With vdW-DF-cx, we obtain for NiCu3 (R-3m) a near-Fermi-level density of states (DOS, window half-width ≈ 0.4 eV) of 0.642 states/eV per atom.